Relaxed structures from a DFT study of an adatom of In on free-standing monolayer 1T-SnS2

They can include metastable forms and reference structures, such as a clean host or a free molecule. Learned potentials proposed many of the starting structures, and made any amorphous part.

A slab (InS72Sn36, charge -2, net moment 1 μB), relaxed in r2SCAN+rVV10:
109
Lattice="21.931 0 0 -10.9655 18.9928 0 0 0 19" pbc="T T F"
S 7.292 16.873 7.047
S 10.986 16.891 7.039
S 1.83 1.069 7.056
S 5.536 1.086 7.067
S 9.144 1.056 7.098
S 12.799 1.064 7.095
S 16.412 1.073 7.058
S 20.118 1.079 7.056
S -0.001 4.219 7.1
S 3.677 4.237 7.104
S 7.314 4.225 7.106
S 10.978 4.228 7.105
S 14.615 4.223 7.097
S 18.287 4.235 7.096
S -1.828 7.388 7.118
S 1.844 7.397 7.124
S 5.477 7.385 7.118
S 9.149 7.385 7.108
S 12.792 7.378 7.103
S 16.467 7.395 7.111
S -3.652 10.542 7.116
S 3.648 10.54 7.119
S 7.319 10.546 7.101
S 10.963 10.506 7.071
S 14.639 10.548 7.101
S 0.014 10.554 7.125
S -5.485 13.711 7.097
S -1.809 13.718 7.114
S 1.819 13.707 7.11
S 5.495 13.718 7.093
S 9.125 13.699 7.054
S 12.82 13.712 7.062
S -7.297 16.873 7.055
S -3.631 16.888 7.094
S -0.002 16.873 7.102
S 3.659 16.886 7.087
Sn 0.007 0.024 8.474
Sn 3.713 0.03 8.502
Sn 18.235 0.026 8.499
Sn 10.97 12.609 8.512
Sn -9.111 15.817 8.477
Sn 5.478 15.827 8.549
Sn 9.124 15.816 8.469
Sn 7.331 0.001 8.562
Sn 10.973 -0.001 8.573
Sn 14.614 0 8.554
Sn -1.826 3.174 8.56
Sn 1.84 3.175 8.563
Sn 5.497 3.178 8.57
Sn 9.147 3.168 8.578
Sn 12.797 3.167 8.571
Sn 16.448 3.176 8.56
Sn -3.649 6.334 8.581
Sn 0.006 6.332 8.589
Sn 3.661 6.335 8.591
Sn 7.316 6.333 8.588
Sn 10.972 6.329 8.58
Sn 14.627 6.332 8.577
Sn -5.475 9.496 8.583
Sn -1.822 9.497 8.593
Sn 1.832 9.497 8.597
Sn 5.485 9.496 8.588
Sn 9.138 9.487 8.569
Sn 12.804 9.486 8.568
Sn -7.299 12.654 8.564
Sn -3.649 12.662 8.582
Sn 0.005 12.661 8.59
Sn 3.66 12.661 8.581
Sn 7.31 12.654 8.558
Sn -5.466 15.828 8.558
Sn -1.819 15.825 8.575
Sn 1.831 15.825 8.572
S -0.003 2.078 10.009
S 3.674 2.115 10.025
S 7.308 2.103 10.037
S 10.982 2.116 10.045
S 14.622 2.102 10.029
S 18.286 2.117 10.019
S 12.79 5.268 10.046
S 16.462 5.272 10.046
S 10.964 8.441 10.041
S 14.629 8.449 10.05
S -5.496 11.605 10.049
S 9.132 11.601 10.024
S 12.808 11.609 10.028
S -7.335 14.784 10.009
S -3.648 14.788 10.047
S 3.676 14.789 10.042
S 7.326 14.782 10.003
S 10.981 14.819 9.999
S -9.169 17.917 9.991
S -5.464 17.945 10.021
S -1.833 17.935 10.042
S 1.847 17.944 10.039
S 5.475 17.932 10.011
S 9.186 17.925 9.995
S -1.836 5.258 10.05
S 1.845 5.267 10.056
S 5.481 5.265 10.055
S 9.156 5.278 10.053
S -3.66 8.436 10.058
S 0.011 8.445 10.066
S 3.654 8.437 10.065
S 7.33 8.451 10.056
S -1.817 11.612 10.061
S 1.826 11.605 10.061
S 5.508 11.617 10.051
S -0.002 14.772 10.052
In 10.979 16.895 11.961

A slab (InS72Sn36, charge -2, net moment 1 μB), relaxed in r2SCAN+rVV10:
109
Lattice="21.931 0 0 -10.9655 18.9928 0 0 0 19" pbc="T T F"
S 1.918 1.112 7.046
S 20.023 1.094 7.028
S 10.955 16.799 7.027
S 5.501 1.071 7.127
S 16.432 1.081 7.115
S 0.018 4.231 7.134
S 3.674 4.231 7.126
S 14.611 4.239 7.15
S 18.242 4.236 7.114
S 7.301 10.534 7.149
S 10.977 10.537 7.143
S 5.463 13.719 7.146
S 9.15 13.698 7.107
S 12.789 13.685 7.109
S -7.292 16.895 7.133
S 7.319 16.889 7.124
S 9.16 1.069 7.168
S 12.772 1.06 7.161
S 7.337 4.236 7.157
S 10.96 4.217 7.167
S -1.811 7.406 7.157
S 1.814 7.395 7.157
S 5.503 7.402 7.16
S 9.131 7.385 7.162
S 12.804 7.395 7.164
S 16.432 7.398 7.16
S -0.006 10.548 7.171
S 14.621 10.535 7.158
S -3.645 10.56 7.171
S 3.663 10.559 7.164
S -5.461 13.729 7.159
S -1.836 13.721 7.174
S 1.838 13.729 7.17
S -3.656 16.871 7.163
S 0.007 16.89 7.173
S 3.642 16.872 7.153
Sn -0.002 0.002 8.345
Sn 18.245 0.025 8.549
Sn 9.141 15.791 8.546
Sn 12.792 15.789 8.546
Sn 3.69 0.024 8.561
Sn 7.321 0.004 8.63
Sn 10.967 0.004 8.643
Sn 14.614 0.004 8.62
Sn 1.863 3.189 8.563
Sn 5.504 3.181 8.614
Sn 9.145 3.17 8.64
Sn 12.791 3.17 8.633
Sn 16.431 3.18 8.601
Sn 20.066 3.188 8.551
Sn -3.658 6.343 8.622
Sn 0 6.34 8.624
Sn 3.662 6.342 8.625
Sn 7.315 6.339 8.634
Sn 10.968 6.335 8.642
Sn 14.62 6.339 8.633
Sn -5.481 9.501 8.64
Sn -1.826 9.502 8.639
Sn 1.829 9.501 8.636
Sn 5.485 9.501 8.631
Sn 9.138 9.497 8.626
Sn 12.797 9.496 8.629
Sn 10.967 12.643 8.593
Sn -7.304 12.657 8.619
Sn -3.653 12.665 8.641
Sn 0.002 12.666 8.645
Sn 3.657 12.666 8.63
Sn 7.309 12.658 8.608
Sn -5.477 15.827 8.629
Sn -1.825 15.831 8.644
Sn 1.83 15.831 8.637
Sn 5.482 15.83 8.619
S 0.008 2.088 10.003
S 18.273 2.102 10.043
S 10.954 14.779 10.037
S 9.157 17.947 9.995
S -9.155 17.956 10
S 3.633 2.102 10.054
S 7.316 2.129 10.103
S 10.961 2.113 10.111
S 14.636 2.129 10.091
S 1.812 5.247 10.08
S -1.814 5.259 10.077
S 5.499 5.277 10.1
S 9.126 5.273 10.109
S 12.808 5.28 10.107
S 16.436 5.264 10.091
S -3.647 8.449 10.109
S -0.005 8.435 10.106
S 7.306 8.444 10.103
S 14.611 8.441 10.107
S 3.666 8.453 10.105
S 10.974 8.459 10.103
S -5.477 11.614 10.109
S -1.838 11.601 10.114
S 1.846 11.611 10.109
S 5.478 11.607 10.096
S 9.158 11.614 10.082
S 12.774 11.606 10.085
S -7.323 14.797 10.075
S -3.669 14.776 10.112
S 0.012 14.788 10.115
S 3.657 14.774 10.101
S 7.344 14.798 10.068
S -5.52 17.942 10.082
S -1.818 17.945 10.115
S 1.825 17.935 10.106
S 5.52 17.955 10.073
In 0.038 0.016 11.973

A slab (InS72Sn36, charge -2, net moment 1 μB), relaxed in r2SCAN+rVV10:
109
Lattice="21.931 0 0 -10.9655 18.9928 0 0 0 19" pbc="T T F"
S 1.843 1.039 7.044
S 20.08 1.056 7.041
S -0.016 4.24 7.049
S 10.974 16.864 7.05
S 9.14 1.041 7.11
S 16.43 1.037 7.066
S 5.479 1.057 7.087
S 12.769 1.055 7.108
S 3.693 4.235 7.055
S 7.303 4.224 7.096
S 10.96 4.213 7.1
S 14.568 4.239 7.067
S 18.274 4.225 7.052
S -1.826 7.375 7.082
S 1.818 7.397 7.088
S 5.487 7.385 7.095
S 9.122 7.387 7.098
S 12.786 7.379 7.088
S 16.427 7.391 7.081
S 7.306 10.541 7.101
S 10.947 10.547 7.09
S 14.624 10.547 7.085
S -3.67 10.559 7.093
S 0.005 10.555 7.105
S 3.636 10.559 7.112
S -5.477 13.706 7.092
S -1.837 13.721 7.113
S 1.824 13.708 7.122
S 5.461 13.712 7.109
S 9.132 13.667 7.066
S 12.778 13.71 7.081
S -7.328 16.886 7.083
S -3.645 16.876 7.104
S -0.018 16.883 7.123
S 3.655 16.875 7.113
S 7.275 16.873 7.068
Sn -1.834 3.186 8.472
Sn 1.868 3.188 8.496
Sn 16.392 3.19 8.511
Sn -0.002 6.336 8.55
Sn 18.263 6.337 8.546
Sn 9.131 15.768 8.51
Sn 12.79 15.815 8.546
Sn -10.952 18.977 8.469
Sn -7.308 18.989 8.548
Sn 7.282 18.977 8.483
Sn 5.488 3.164 8.554
Sn 9.13 3.162 8.579
Sn 12.772 3.163 8.569
Sn 3.655 6.338 8.554
Sn 7.305 6.329 8.57
Sn 10.955 6.329 8.568
Sn 14.606 6.339 8.555
Sn -1.835 9.493 8.564
Sn 1.82 9.496 8.575
Sn 5.475 9.493 8.579
Sn 9.13 9.49 8.569
Sn 12.786 9.493 8.56
Sn 16.441 9.496 8.556
Sn 7.297 12.647 8.571
Sn 10.964 12.646 8.555
Sn -3.662 12.659 8.569
Sn -0.008 12.659 8.588
Sn 3.645 12.657 8.589
Sn 14.615 12.657 8.556
Sn -5.49 15.823 8.564
Sn -1.836 15.823 8.587
Sn 1.819 15.824 8.596
Sn 5.469 15.814 8.577
Sn -3.661 18.988 8.574
Sn -0.011 18.988 8.588
Sn 3.637 18.99 8.576
S -0.046 2.094 9.99
S 3.662 2.102 10.01
S 7.286 2.112 10.043
S 14.6 2.115 10.033
S 18.313 2.084 9.998
S -1.827 5.245 9.999
S 1.818 5.281 10.012
S 5.479 5.266 10.028
S 9.124 5.283 10.045
S 12.796 5.271 10.032
S 16.432 5.287 10.017
S -3.676 8.433 10.029
S 0.003 8.421 10.036
S 3.637 8.431 10.043
S 7.316 8.43 10.043
S 10.95 8.441 10.037
S 14.624 8.431 10.028
S -5.484 11.597 10.031
S -1.846 11.605 10.046
S 9.142 11.6 10.033
S 12.778 11.61 10.03
S -7.336 14.771 10.029
S -3.66 14.761 10.044
S 7.296 14.766 10.033
S 10.974 14.757 10.015
S -9.155 17.939 9.998
S -5.506 17.946 10.036
S 5.508 17.944 10.022
S 9.123 17.979 10
S 10.97 2.106 10.051
S 1.826 11.595 10.057
S 5.474 11.609 10.054
S -0.02 14.769 10.064
S 3.667 14.763 10.062
S -1.832 17.931 10.056
S 1.817 17.95 10.063
In 20.118 1.056 11.959

A slab (InS72Sn36, charge -2, net moment 3 μB), relaxed in r2SCAN+rVV10:
109
Lattice="21.931 0 0 -10.9655 18.9928 0 0 0 19" pbc="T T F"
S 10.968 16.884 7.05
S 1.844 1.062 7.072
S 5.514 1.072 7.073
S 9.151 1.054 7.105
S 12.784 1.054 7.106
S 16.421 1.071 7.074
S 20.089 1.063 7.072
S 0.001 4.225 7.104
S 3.66 4.228 7.104
S 7.318 4.23 7.105
S 10.967 4.219 7.106
S 14.617 4.229 7.105
S 18.273 4.228 7.104
S -1.823 7.388 7.119
S 1.827 7.388 7.12
S 5.484 7.386 7.116
S 9.134 7.376 7.104
S 12.8 7.377 7.105
S 16.449 7.385 7.116
S 7.308 10.546 7.104
S 10.967 10.517 7.072
S 14.627 10.543 7.103
S -3.65 10.552 7.119
S 0.002 10.551 7.124
S 3.653 10.553 7.12
S -5.477 13.714 7.103
S -1.825 13.714 7.119
S 1.829 13.713 7.12
S 5.481 13.714 7.106
S 9.138 13.697 7.07
S 12.794 13.699 7.068
S -7.294 16.893 7.071
S -3.646 16.881 7.104
S 0.002 16.882 7.116
S 3.65 16.881 7.104
S 7.295 16.892 7.071
Sn 0.001 0.022 8.49
Sn 3.708 0.03 8.518
Sn 18.226 0.029 8.516
Sn 10.967 12.603 8.513
Sn -9.117 15.815 8.486
Sn 9.12 15.815 8.486
Sn 7.327 0.001 8.569
Sn 10.967 -0.001 8.585
Sn 14.608 0.001 8.571
Sn -1.831 3.175 8.57
Sn 1.833 3.175 8.57
Sn 5.494 3.177 8.57
Sn 9.142 3.166 8.58
Sn 12.792 3.166 8.579
Sn 16.441 3.176 8.571
Sn -3.654 6.333 8.587
Sn 0.002 6.332 8.586
Sn 3.657 6.333 8.587
Sn 7.312 6.331 8.584
Sn 10.967 6.327 8.579
Sn 14.622 6.33 8.584
Sn -5.479 9.494 8.586
Sn -1.825 9.496 8.594
Sn 1.829 9.496 8.594
Sn 5.482 9.495 8.586
Sn 9.134 9.482 8.569
Sn 12.8 9.483 8.57
Sn -7.302 12.652 8.568
Sn -3.652 12.66 8.585
Sn 0.002 12.661 8.594
Sn 3.656 12.661 8.588
Sn 7.305 12.653 8.572
Sn -5.471 15.826 8.57
Sn -1.823 15.826 8.587
Sn 1.827 15.825 8.587
Sn 5.474 15.825 8.571
S 0.002 2.085 10.022
S 3.661 2.101 10.03
S 7.31 2.108 10.043
S 14.624 2.109 10.044
S 18.274 2.099 10.03
S 10.967 8.443 10.042
S 9.151 11.608 10.028
S 12.783 11.61 10.027
S -7.332 14.784 10.02
S 7.334 14.784 10.022
S 10.968 14.795 10.008
S -9.158 17.924 10.011
S -5.487 17.945 10.03
S 5.492 17.945 10.03
S 9.16 17.926 10.011
S 10.967 2.109 10.052
S -1.825 5.269 10.055
S 1.828 5.268 10.055
S 5.488 5.272 10.054
S 9.139 5.276 10.052
S 12.796 5.276 10.052
S 16.446 5.271 10.054
S -3.655 8.44 10.063
S 0.002 8.435 10.064
S 3.659 8.44 10.063
S 7.317 8.44 10.054
S 14.617 8.44 10.054
S -5.486 11.611 10.054
S -1.831 11.609 10.064
S 1.834 11.609 10.064
S 5.49 11.61 10.056
S -3.661 14.774 10.055
S 0.002 14.774 10.063
S 3.664 14.774 10.057
S -1.828 17.942 10.054
S 1.83 17.942 10.055
In 10.965 16.884 11.95

A slab (InS72Sn36, charge -2, net moment 1 μB), relaxed in r2SCAN+rVV10:
109
Lattice="21.931 0 0 -10.9655 18.9928 0 0 0 19" pbc="T T F"
S 9.132 13.7 7.046
S 7.299 16.872 7.046
S 10.991 16.886 7.042
S 9.145 1.048 7.088
S 1.832 1.06 7.052
S 5.537 1.072 7.06
S 12.805 1.059 7.09
S 16.415 1.071 7.059
S 20.121 1.073 7.053
S 0 4.211 7.081
S 3.677 4.227 7.074
S 7.32 4.213 7.075
S 10.985 4.222 7.088
S 14.621 4.219 7.092
S 18.287 4.232 7.089
S -1.832 7.388 7.1
S 1.844 7.394 7.086
S 5.48 7.382 7.073
S 9.16 7.382 7.077
S 12.801 7.376 7.092
S 16.47 7.393 7.106
S -3.651 10.544 7.114
S 3.651 10.542 7.081
S 7.327 10.548 7.07
S 10.975 10.505 7.058
S 14.644 10.549 7.102
S 0.01 10.556 7.103
S -5.483 13.711 7.108
S -1.809 13.718 7.113
S 1.819 13.711 7.095
S 5.503 13.722 7.076
S 12.83 13.709 7.066
S -7.291 16.866 7.064
S -3.631 16.882 7.099
S 0 16.869 7.099
S 3.662 16.887 7.083
Sn 0.01 0.022 8.473
Sn 3.714 0.025 8.509
Sn 18.239 0.023 8.504
Sn 1.843 3.172 8.545
Sn 5.5 3.174 8.544
Sn 3.664 6.332 8.547
Sn 7.319 6.329 8.546
Sn 5.489 9.493 8.543
Sn 9.142 9.482 8.543
Sn 10.975 12.603 8.507
Sn 7.314 12.651 8.539
Sn -9.108 15.813 8.484
Sn 5.482 15.824 8.544
Sn 9.126 15.812 8.467
Sn 7.334 -0.002 8.56
Sn -1.823 3.172 8.551
Sn 9.15 3.164 8.556
Sn 12.801 3.164 8.563
Sn 16.451 3.173 8.557
Sn -3.645 6.331 8.572
Sn 0.01 6.329 8.56
Sn 10.975 6.326 8.558
Sn 14.631 6.328 8.572
Sn -5.47 9.492 8.583
Sn -1.817 9.494 8.58
Sn 1.836 9.495 8.56
Sn 12.809 9.482 8.562
Sn -7.296 12.65 8.573
Sn -3.645 12.659 8.589
Sn 0.01 12.658 8.577
Sn 3.664 12.659 8.554
Sn -5.463 15.825 8.571
Sn -1.815 15.823 8.578
Sn 1.835 15.823 8.565
Sn 0.01 18.989 8.567
Sn 3.652 18.991 8.553
S 0.003 2.081 9.999
S 3.677 2.124 10.013
S 7.311 2.107 10.021
S 10.979 2.117 10.034
S 14.624 2.1 10.026
S 18.29 2.118 10.017
S -1.828 5.259 10.034
S 1.853 5.27 10.025
S 5.483 5.268 10.017
S 9.154 5.276 10.024
S 12.788 5.267 10.035
S 16.467 5.269 10.041
S 0.021 8.441 10.039
S 3.661 8.433 10.021
S 7.326 8.445 10.017
S 10.962 8.435 10.022
S 14.63 8.444 10.046
S 1.834 11.597 10.035
S 5.51 11.605 10.02
S 9.13 11.591 10.007
S 12.809 11.6 10.028
S -7.333 14.779 10.02
S 0.007 14.765 10.046
S 3.68 14.78 10.029
S 7.329 14.772 9.994
S 10.98 14.813 9.999
S -9.173 17.914 9.998
S -5.458 17.945 10.027
S -1.829 17.935 10.04
S 1.85 17.94 10.035
S 5.476 17.928 10.011
S 9.19 17.92 9.994
S -3.65 8.431 10.051
S -5.493 11.599 10.056
S -1.805 11.605 10.055
S -3.643 14.785 10.055
In 10.964 16.877 11.958

A slab (InS72Sn36, charge +2, net moment 1 μB), relaxed in HSE06:
109
Lattice="21.9573 0 0 -10.9787 19.0156 0 0 0 19" pbc="T T F"
S 1.826 1.078 6.913
S 5.491 1.076 6.916
S 9.153 1.083 6.921
S 12.809 1.078 6.924
S 16.471 1.078 6.918
S 20.127 1.056 6.906
S 0.016 4.212 6.914
S 3.685 4.24 6.922
S 14.612 4.241 6.929
S 18.28 4.212 6.917
S -1.83 7.378 6.899
S 1.847 7.386 6.919
S 16.449 7.385 6.923
S 14.617 10.549 6.923
S -3.672 10.554 6.885
S 0.013 10.555 6.883
S 3.683 10.553 6.923
S -5.503 13.725 6.882
S -1.829 13.733 6.87
S 1.846 13.729 6.886
S 5.508 13.723 6.923
S 9.149 13.703 6.927
S 12.792 13.722 6.92
S -7.333 16.91 6.895
S -3.659 16.917 6.88
S 0.005 16.919 6.886
S 3.675 16.912 6.902
S 7.34 16.895 6.918
S 10.958 16.895 6.915
S 7.328 4.239 6.958
S 10.975 4.24 6.962
S 5.505 7.395 6.959
S 9.151 7.395 6.984
S 12.795 7.393 6.964
S 7.329 10.552 6.961
S 10.971 10.551 6.962
Sn 3.671 0 8.348
Sn -1.829 3.183 8.328
Sn -1.828 9.516 8.321
Sn -3.654 12.679 8.324
Sn -0.002 12.679 8.323
Sn -5.48 15.842 8.316
Sn -1.828 15.842 8.323
Sn 1.824 15.842 8.326
Sn -10.967 19.009 8.327
Sn 7.308 19.009 8.329
Sn 14.628 -0.001 8.357
Sn 1.871 3.193 8.353
Sn 5.507 3.175 8.396
Sn 9.149 3.173 8.414
Sn 12.79 3.175 8.409
Sn 16.428 3.193 8.358
Sn -3.663 6.348 8.355
Sn 0.006 6.348 8.352
Sn 7.326 6.343 8.434
Sn 10.971 6.343 8.438
Sn 3.673 6.351 8.399
Sn 14.624 6.352 8.409
Sn -5.49 9.516 8.361
Sn 1.832 9.515 8.356
Sn 5.493 9.506 8.415
Sn 9.149 9.499 8.436
Sn 12.805 9.506 8.416
Sn -7.312 12.671 8.357
Sn 3.655 12.673 8.361
Sn 7.315 12.658 8.405
Sn 10.983 12.658 8.403
Sn -9.142 15.837 8.351
Sn 5.484 15.837 8.357
Sn 9.149 15.799 8.357
Sn -3.651 19.013 8.352
Sn -0.006 19.013 8.362
S -0.023 2.099 9.82
S 3.649 2.106 9.82
S 7.314 2.09 9.842
S 10.98 2.091 9.848
S 14.651 2.107 9.828
S 18.323 2.099 9.822
S -1.829 5.269 9.802
S 1.819 5.275 9.822
S 16.48 5.275 9.827
S -3.647 8.453 9.805
S -0.012 8.453 9.803
S 3.639 8.458 9.844
S 14.659 8.461 9.849
S -5.474 11.631 9.802
S -1.829 11.62 9.778
S 1.815 11.628 9.801
S 5.472 11.633 9.847
S 12.827 11.635 9.846
S -7.31 14.8 9.801
S -3.66 14.791 9.776
S 0 14.789 9.779
S 3.653 14.799 9.806
S 7.321 14.803 9.827
S 10.98 14.803 9.824
S -5.494 17.948 9.799
S -1.833 17.942 9.8
S 1.834 17.949 9.806
S -9.158 17.966 9.799
S 5.502 17.966 9.805
S 9.15 17.987 9.822
S 5.479 5.275 9.859
S 9.147 5.271 9.883
S 12.817 5.277 9.867
S 7.31 8.456 9.882
S 10.987 8.457 9.885
S 9.15 11.631 9.864
In 20.129 1.056 12.13

A slab (InS72Sn36, charge +1), relaxed in HSE06:
109
Lattice="21.9573 0 0 -10.9787 19.0156 0 0 0 19" pbc="T T F"
S 3.678 4.235 6.942
S 7.323 4.223 6.949
S 14.62 4.234 6.943
S 5.491 7.397 6.948
S 9.149 7.393 6.944
S 12.807 7.397 6.949
S 7.317 10.56 6.948
S 10.981 10.56 6.948
S 9.149 13.711 6.941
S 1.827 1.071 6.968
S 5.487 1.055 6.964
S 9.149 1.053 6.963
S 12.811 1.055 6.966
S 16.471 1.071 6.969
S 20.127 1.055 6.963
S 0.012 4.214 6.968
S 10.975 4.223 6.95
S 18.286 4.213 6.969
S -1.83 7.383 6.972
S 1.829 7.391 6.963
S 16.47 7.391 6.964
S -3.658 10.561 6.971
S -0.001 10.561 6.971
S 3.658 10.564 6.961
S 14.64 10.564 6.962
S -5.49 13.734 6.971
S -1.83 13.732 6.973
S 1.831 13.735 6.971
S 5.491 13.735 6.963
S 12.808 13.734 6.963
S -7.327 16.906 6.972
S -3.662 16.901 6.971
S 0.003 16.901 6.972
S 3.668 16.907 6.973
S 7.334 16.896 6.968
S 10.964 16.896 6.968
Sn -1.83 3.185 8.381
Sn 1.88 3.197 8.387
Sn 5.508 3.172 8.404
Sn 9.149 3.169 8.406
Sn 12.791 3.172 8.406
Sn 16.418 3.197 8.388
Sn -3.666 6.35 8.419
Sn 0.006 6.35 8.419
Sn 7.324 6.34 8.398
Sn 10.975 6.34 8.398
Sn 3.673 6.35 8.404
Sn 14.626 6.35 8.405
Sn -5.49 9.511 8.416
Sn -1.83 9.512 8.422
Sn 1.831 9.511 8.415
Sn 5.491 9.506 8.404
Sn 9.149 9.501 8.397
Sn 12.807 9.506 8.404
Sn -7.315 12.672 8.415
Sn -3.658 12.676 8.422
Sn -0.001 12.676 8.422
Sn 3.656 12.672 8.415
Sn 7.314 12.658 8.403
Sn 10.984 12.658 8.403
Sn -9.141 15.833 8.418
Sn -5.485 15.842 8.422
Sn -1.83 15.843 8.423
Sn 1.825 15.842 8.423
Sn 5.482 15.833 8.419
Sn 9.149 15.787 8.386
Sn -10.963 19.005 8.38
Sn -7.305 19.013 8.419
Sn -3.655 19.013 8.417
Sn -0.005 19.013 8.417
Sn 3.646 19.013 8.42
Sn 7.304 19.005 8.381
S -0.02 2.099 9.87
S 3.655 2.119 9.858
S 7.319 2.114 9.862
S 10.979 2.114 9.863
S 14.644 2.119 9.86
S 18.319 2.099 9.871
S -1.829 5.263 9.86
S 1.834 5.272 9.858
S 5.491 5.282 9.852
S 9.149 5.283 9.851
S 12.807 5.282 9.853
S 16.464 5.273 9.859
S -3.66 8.447 9.872
S 0.001 8.447 9.872
S 3.662 8.449 9.861
S 7.321 8.449 9.85
S 10.977 8.45 9.851
S 14.636 8.449 9.861
S -5.491 11.618 9.87
S -1.83 11.618 9.874
S 1.831 11.618 9.87
S 5.492 11.618 9.861
S 9.149 11.617 9.851
S 12.807 11.618 9.861
S -7.322 14.789 9.872
S -3.661 14.789 9.875
S 0.001 14.789 9.875
S 3.663 14.789 9.872
S 7.329 14.789 9.858
S 10.97 14.789 9.857
S -9.164 17.967 9.86
S -5.492 17.96 9.872
S -1.83 17.959 9.872
S 1.832 17.96 9.873
S 5.505 17.966 9.861
S 9.149 17.981 9.87
In 20.127 1.054 12.059

A slab (InS72Sn36, net moment 1 μB), relaxed in HSE06:
109
Lattice="21.9573 0 0 -10.9787 19.0156 0 0 0 19" pbc="T T F"
S 1.888 1.089 6.971
S 5.503 1.072 7.017
S 9.162 1.062 7.038
S 12.797 1.062 7.038
S 16.456 1.071 7.017
S 20.071 1.089 6.971
S 0.001 4.215 7.04
S 3.681 4.229 7.017
S 7.333 4.233 7.031
S 10.98 4.22 7.038
S 14.627 4.233 7.031
S 18.279 4.229 7.017
S -1.819 7.398 7.041
S 1.821 7.398 7.041
S 5.501 7.403 7.038
S 9.145 7.397 7.038
S 12.814 7.397 7.038
S 16.458 7.403 7.038
S 10.98 10.549 7.032
S -3.659 10.563 7.045
S 0.001 10.556 7.045
S 3.661 10.564 7.045
S 7.319 10.55 7.039
S 14.641 10.55 7.038
S -5.481 13.739 7.041
S -1.836 13.737 7.045
S 1.838 13.737 7.045
S 5.483 13.739 7.042
S 9.157 13.714 7.018
S 12.802 13.714 7.018
S 10.98 16.836 6.972
S -7.327 16.907 7.04
S -3.66 16.893 7.041
S 0.001 16.903 7.045
S 3.662 16.892 7.041
S 7.329 16.907 7.04
Sn 0.001 0 8.294
Sn 3.695 0.019 8.449
Sn 18.265 0.019 8.45
Sn 1.865 3.189 8.449
Sn 20.094 3.189 8.449
Sn 12.81 15.807 8.45
Sn 7.332 0.001 8.487
Sn 10.98 0 8.494
Sn 14.627 0.001 8.488
Sn 5.514 3.182 8.475
Sn 9.156 3.171 8.491
Sn 12.803 3.171 8.491
Sn 16.446 3.182 8.475
Sn -3.666 6.348 8.487
Sn 0.001 6.347 8.493
Sn 3.668 6.348 8.487
Sn 7.325 6.342 8.491
Sn 10.98 6.338 8.493
Sn 14.634 6.342 8.491
Sn -5.489 9.507 8.494
Sn -1.829 9.51 8.495
Sn 1.831 9.51 8.495
Sn 5.491 9.507 8.494
Sn 9.149 9.501 8.492
Sn 12.81 9.501 8.491
Sn 10.98 12.65 8.476
Sn -7.313 12.666 8.488
Sn -3.657 12.675 8.495
Sn 0.001 12.677 8.497
Sn 3.659 12.675 8.496
Sn 7.315 12.665 8.488
Sn -5.481 15.842 8.493
Sn -1.827 15.845 8.495
Sn 1.829 15.845 8.496
Sn 5.483 15.842 8.494
Sn 9.15 15.807 8.45
S 0.001 2.088 9.887
S 3.656 2.11 9.914
S 7.318 2.124 9.939
S 10.98 2.112 9.946
S 14.642 2.124 9.939
S 18.304 2.11 9.914
S -1.822 5.261 9.932
S 1.824 5.261 9.932
S 5.499 5.274 9.939
S 9.143 5.278 9.945
S 12.816 5.278 9.945
S 16.461 5.274 9.939
S 0.001 8.448 9.948
S -3.659 8.456 9.947
S 3.661 8.456 9.947
S 7.32 8.451 9.946
S 10.98 8.459 9.945
S 14.64 8.451 9.946
S -5.483 11.617 9.947
S -1.836 11.616 9.949
S 1.838 11.616 9.95
S 5.486 11.617 9.947
S 9.161 11.617 9.94
S 12.799 11.617 9.94
S -7.332 14.806 9.933
S -3.661 14.791 9.948
S 0.001 14.798 9.949
S 3.663 14.791 9.949
S 7.334 14.806 9.933
S 10.98 14.795 9.914
S -9.169 17.971 9.887
S -5.51 17.963 9.932
S -1.824 17.956 9.947
S 1.826 17.956 9.947
S 5.512 17.963 9.933
S 9.171 17.971 9.887
In 0.001 0 12.029
